Computed values

compound & space group & system & theory & remark & highest phonon wavenumber at q = 0 (without LO–TO splitting) [cm⁻¹] \\
\hline
Al4CuNi3 & P4/mmm & - & r²SCAN & without LO-TO splitting & 374 \\
SnIn2Te & I-42d & - & GGA-PBEsol & without LO-TO splitting & 192 \\
CdBaAsH & P4/nmm & - & r²SCAN & without LO-TO splitting & 801 \\
CdI2-type zirconium(IV) telluride & - & +2% uniaxial strain along [11-20] & rVV10 & without LO-TO splitting & 201 \\
PbZnAg2Te4 & I-42m & at 1 GPa & r²SCAN & without LO-TO splitting & 185 \\
InZr3 & Pmmm & - & PET-OMat-S (machine-learned potential) & without LO-TO splitting & 175 \\
ordered GaAs0.5Sb0.5 & P3m1 & - & PET-OMAD-S (machine-learned potential) & without LO-TO splitting & 238 \\
VZrTi2Ge2 & P-4m2 & -1.5% biaxial strain in the (001) plane, other dimensions held & HSEsol & without LO-TO splitting & 363 \\